SiO_ads → O_ads + Si_ads on the (10-15) surface of ruthenium by RPBE//rev-vdW-DF2 (remark: the saddle has no imaginary mode on a rigid slab) => activation barrier relative to the adsorbed reactant 1.13 eV, apparent activation energy relative to the gas-phase reactant -2.37 eV
reaction H2* → 2 H* on Mo(110) precovered with 2.3 PhEt per nm², 1.75 nm² cell, PhEt: ethylbenzene by RPBE//rev-vdW-DF2 (remark: it may split as it lands) => activation barrier relative to the adsorbed reactant 0.02 eV
conversion of the ring species cyclo[CCHCHCHCHCH]* to cyclo[CCCHCHCHCH]* with release of H* onto Rh(111) by RPBE//rev-vdW-DF2 => activation barrier relative to the adsorbed reactant 0.56 eV